Simulation summary

At the ωB97M-V//ωB97X-D3(BJ) level, the gas-phase ion-pair formation e⁻ + MoMeCl3 → MoCl3⁻ + CH3⁺ + e⁻ (remark: not checked against measurements) shows a thermochemical threshold energy at 0 K of 9.44 eV.
At the B2GP-PLYP-D3(BJ)//ωB97X-D3(BJ) level, the gas-phase dissociative electron attachment e⁻ + ZnMe(OiPr) → Zn(OiPr) + CH3⁻ (remark: not checked against measurements) shows a thermochemical threshold energy at 0 K of 3.19 eV.
At the CCSD(T)//ωB97X-D3(BJ) level, the gas-phase ion-pair formation e⁻ + WO2Me → W(O)Me⁺ + O⁻ + e⁻ (remark: not checked against measurements; some of this molecule's thresholds have a large triples correction) shows a thermochemical threshold energy at 0 K of 13.55 eV.
At the r2SCAN-D4//ωB97X-D3(BJ) level, the gas-phase dissociative ionization e⁻ + AsCl → As⁺ + Cl + 2 e⁻ (remark: not checked against measurements; an atom's spin-orbit lowering may be too small) shows a thermochemical threshold energy at 0 K of 13.26 eV.
According to CCSD(T)//ωB97X-D3(BJ), the reaction SiCl₂(CO)(g) + e⁻ → SiCl₂⁻(g) + CO⁺(g) + e⁻ (remark: not checked against measurements) has a thermochemical threshold energy at 0 K of 12.86 eV.
According to ωB97M-V//ωB97X-D3(BJ), the gas-phase ion-pair formation e⁻ + SnF2(NH2) → SnF(NH2)⁺ + F⁻ + e⁻ (remark: not checked against measurements) has a thermochemical threshold energy at 0 K of 8.64 eV.
At the ωB97M-V//ωB97X-D3(BJ) level, the gas-phase ion-pair formation e⁻ + AlH(SiH3) → Al(SiH3)⁺ + H⁻ + e⁻ (remark: not checked against measurements) shows a thermochemical threshold energy at 0 K of 8.62 eV.
According to CCSD(T)//ωB97X-D3(BJ), the dipolar dissociation (DD) channel e⁻ + MgH(NH₂) → H⁻ + [Mg(NH₂)]⁺ + e⁻ (gas phase) (remark: not checked against measurements) has a thermochemical threshold energy at 0 K of 9.35 eV.